When CaPbHgCl6 (space group P-31c) is calculated with r2SCAN+rVV10, the zz component of the Cl electric-field-gradient tensor in its principal axis system is 9.06 ×10²¹ V/m², the (V_xx − V_yy)/V_zz at the Cl site is 0.82, the abs(C_Q) for Cl is 17.9 MHz and the highest zero-field quadrupole resonance frequency of the Cl nuclei is 9.90 MHz. When pyrite-type MnS2 is calculated with r²SCAN, the zz component of the Mn electric-field-gradient tensor in its principal axis system is 0.50 ×10²¹ V/m², the (V_xx − V_yy)/V_zz at the Mn site is 0.59, the abs(C_Q) for Mn is 4.03 MHz, the highest zero-field quadrupole resonance frequency of the Mn nuclei is 1.14 MHz, the zz component of the S electric-field-gradient tensor in its principal axis system is 24.2 ×10²¹ V/m² and the (V_xx − V_yy)/V_zz at the S site is 0.01. When RbSr2US5 (space group Immm) is calculated with r2SCAN+rVV10, the zz component of the Rb electric-field-gradient tensor in its principal axis system is 3.08 ×10²¹ V/m², the (V_xx − V_yy)/V_zz at the Rb site is 0.48, the abs(C_Q) for Rb is 9.94 MHz, the highest zero-field quadrupole resonance frequency of the Rb nuclei is 5.15 MHz, the zz component of the Sr electric-field-gradient tensor in its principal axis system is -3.99 ×10²¹ V/m² and the (V_xx − V_yy)/V_zz at the Sr site is 0.64. We ran r²SCAN on Sc2NSe (space group R-3m) and found that its zz component of the Sc electric-field-gradient tensor in its principal axis system is 0.64 ×10²¹ V/m², its (V_xx − V_yy)/V_zz at the Sc site is 0.00, its abs(C_Q) for Sc is 3.39 MHz, its highest zero-field quadrupole resonance frequency of the Sc nuclei is 0.726 MHz, its zz component of the N electric-field-gradient tensor in its principal axis system is -0.23 ×10²¹ V/m² and its (V_xx − V_yy)/V_zz at the N site is 0.00. We ran r²SCAN on HfNbNi2Si4 (space group P4mm) and found that its zz component of the Hf electric-field-gradient tensor in its principal axis system is -4.53 ×10²¹ V/m², its (V_xx − V_yy)/V_zz at the Hf site is 0.00, its abs(C_Q) for Hf is 369 MHz, its highest zero-field quadrupole resonance frequency of the Hf nuclei is 79.0 MHz, its zz component of the Nb electric-field-gradient tensor in its principal axis system is -4.04 ×10²¹ V/m² and its (V_xx − V_yy)/V_zz at the Nb site is 0.00. We ran r²SCAN on BaCu2Se3 (space group P21/m) and found that its zz component of the Ba electric-field-gradient tensor in its principal axis system is 1.13 ×10²¹ V/m², its (V_xx − V_yy)/V_zz at the Ba site is 0.30, its abs(C_Q) for Ba is 6.46 MHz and its highest zero-field quadrupole resonance frequency of the Ba nuclei is 3.28 MHz. When Sc3Pd2Cu (space group P-3m1) is calculated with r²SCAN, the zz component of the Cu electric-field-gradient tensor in its principal axis system is 0.14 ×10²¹ V/m², the (V_xx − V_yy)/V_zz at the Cu site is 0.00, the abs(C_Q) for Cu is 0.737 MHz and the highest zero-field quadrupole resonance frequency of the Cu nuclei is 0.368 MHz. We ran r²SCAN on K5AtO6 (space group C2/m) and found that its zz component of the At electric-field-gradient tensor in its principal axis system is -2.97 ×10²¹ V/m² and its (V_xx − V_yy)/V_zz at the At site is 0.31. When Ga(SO4)F (space group P-1) is calculated with r²SCAN, the zz component of the S electric-field-gradient tensor in its principal axis system is 0.90 ×10²¹ V/m², the (V_xx − V_yy)/V_zz at the S site is 0.86, the abs(C_Q) for S is 1.51 MHz, the highest zero-field quadrupole resonance frequency of the S nuclei is 0.844 MHz, the zz component of the F electric-field-gradient tensor in its principal axis system is 14.2 ×10²¹ V/m² and the (V_xx − V_yy)/V_zz at the F site is 0.31. We ran r2SCAN+rVV10 on Cs2AgHCl6 (space group P4_2/mnm) and found that its zz component of the Cs electric-field-gradient tensor in its principal axis system is 0.70 ×10²¹ V/m², its (V_xx − V_yy)/V_zz at the Cs site is 0.13, its abs(C_Q) for Cs is 0.058 MHz, its highest zero-field quadrupole resonance frequency of the Cs nuclei is 0.012 MHz, its zz component of the Ag electric-field-gradient tensor in its principal axis system is -3.23 ×10²¹ V/m² and its (V_xx − V_yy)/V_zz at the Ag site is 0.50. When C9H18S2Te (space group P21) is calculated with r2SCAN+rVV10, the zz component of the Te electric-field-gradient tensor in its principal axis system is -83.2 ×10²¹ V/m² and the (V_xx − V_yy)/V_zz at the Te site is 0.47. We ran r²SCAN on PaRhIn5 (space group P4/mmm) and found that its zz component of the Rh electric-field-gradient tensor in its principal axis system is -1.63 ×10²¹ V/m² and its (V_xx − V_yy)/V_zz at the Rh site is 0.00. We ran r²SCAN on Ca2NiRhGe4 (space group Amm2) and found that its zz component of the Ni electric-field-gradient tensor in its principal axis system is -1.48 ×10²¹ V/m², its (V_xx − V_yy)/V_zz at the Ni site is 0.89, its abs(C_Q) for Ni is 5.78 MHz, its highest zero-field quadrupole resonance frequency of the Ni nuclei is 3.25 MHz, its zz component of the Rh electric-field-gradient tensor in its principal axis system is -4.20 ×10²¹ V/m² and its (V_xx − V_yy)/V_zz at the Rh site is 0.13. When C8H8O4F2 (space group P-1) is calculated with r2SCAN+rVV10, the zz component of the F electric-field-gradient tensor in its principal axis system is 27.2 ×10²¹ V/m² and the (V_xx − V_yy)/V_zz at the F site is 0.22. We ran r²SCAN on RbTl(HF2)2 (space group I422) and found that its zz component of the H electric-field-gradient tensor in its principal axis system is 0.79 ×10²¹ V/m², its (V_xx − V_yy)/V_zz at the H site is 0.04, its abs(C_Q) for H is 0.054 MHz, its highest zero-field quadrupole resonance frequency of the H nuclei is 0.041 MHz, its zz component of the F electric-field-gradient tensor in its principal axis system is 9.67 ×10²¹ V/m² and its (V_xx − V_yy)/V_zz at the F site is 0.20. When Y3Mg3IrCuGa (space group P-6) is calculated with r²SCAN, the zz component of the Cu electric-field-gradient tensor in its principal axis system is 2.09 ×10²¹ V/m², the (V_xx − V_yy)/V_zz at the Cu site is 0.00, the abs(C_Q) for Cu is 11.1 MHz, the highest zero-field quadrupole resonance frequency of the Cu nuclei is 5.55 MHz, the zz component of the Ga electric-field-gradient tensor in its principal axis system is 4.66 ×10²¹ V/m² and the (V_xx − V_yy)/V_zz at the Ga site is 0.00. When Sr3Ni (space group Pnma) is calculated with r²SCAN, the zz component of the Ni electric-field-gradient tensor in its principal axis system is -2.36 ×10²¹ V/m², the (V_xx − V_yy)/V_zz at the Ni site is 0.85, the abs(C_Q) for Ni is 9.24 MHz and the highest zero-field quadrupole resonance frequency of the Ni nuclei is 5.15 MHz. We ran r²SCAN on Ca3Rh2Zn3 (space group Cmcm) and found that its zz component of the Rh electric-field-gradient tensor in its principal axis system is -1.55 ×10²¹ V/m² and its (V_xx − V_yy)/V_zz at the Rh site is 0.33. We ran r2SCAN+rVV10 on PH4I (space group P4/nmm) and found that its zz component of the P electric-field-gradient tensor in its principal axis system is -0.20 ×10²¹ V/m², its (V_xx − V_yy)/V_zz at the P site is 0.00, its zz component of the H electric-field-gradient tensor in its principal axis system is 1.57 ×10²¹ V/m², its (V_xx − V_yy)/V_zz at the H site is 0.01, its abs(C_Q) for H is 0.109 MHz and its highest zero-field quadrupole resonance frequency of the H nuclei is 0.082 MHz. We ran r2SCAN+rVV10 on Rb2UO2Cl4 (space group C2/m) and found that its zz component of the O electric-field-gradient tensor in its principal axis system is 0.44 ×10²¹ V/m², its (V_xx − V_yy)/V_zz at the O site is 0.90, its abs(C_Q) for O is 0.270 MHz, its highest zero-field quadrupole resonance frequency of the O nuclei is 0.073 MHz, its zz component of the Cl electric-field-gradient tensor in its principal axis system is -6.02 ×10²¹ V/m² and its (V_xx − V_yy)/V_zz at the Cl site is 0.68. We ran r2SCAN+rVV10 on Rb4CrS4 (space group P42/nmc) and found that its zz component of the Rb electric-field-gradient tensor in its principal axis system is 3.31 ×10²¹ V/m², its (V_xx − V_yy)/V_zz at the Rb site is 0.55, its abs(C_Q) for Rb is 10.7 MHz, its highest zero-field quadrupole resonance frequency of the Rb nuclei is 5.61 MHz, its zz component of the Cr electric-field-gradient tensor in its principal axis system is 1.39 ×10²¹ V/m² and its (V_xx − V_yy)/V_zz at the Cr site is 0.00. We ran r2SCAN+rVV10 on Ag2TiV2Te6 (space group C2/m) and found that its zz component of the V electric-field-gradient tensor in its principal axis system is -2.07 ×10²¹ V/m², its (V_xx − V_yy)/V_zz at the V site is 0.47, its abs(C_Q) for V is 2.60 MHz and its highest zero-field quadrupole resonance frequency of the V nuclei is 0.545 MHz. When Sc2NiRu5B2 (space group P4/mbm) is calculated with r²SCAN, the zz component of the Sc electric-field-gradient tensor in its principal axis system is -2.44 ×10²¹ V/m², the (V_xx − V_yy)/V_zz at the Sc site is 0.75, the abs(C_Q) for Sc is 13.0 MHz, the highest zero-field quadrupole resonance frequency of the Sc nuclei is 2.61 MHz, the zz component of the Ni electric-field-gradient tensor in its principal axis system is -4.19 ×10²¹ V/m² and the (V_xx − V_yy)/V_zz at the Ni site is 0.00. When Na3Cr2H9 (space group P-3m1) is calculated with r²SCAN, the zz component of the Cr electric-field-gradient tensor in its principal axis system is -0.34 ×10²¹ V/m², the (V_xx − V_yy)/V_zz at the Cr site is 0.00, the abs(C_Q) for Cr is 1.24 MHz and the highest zero-field quadrupole resonance frequency of the Cr nuclei is 0.621 MHz.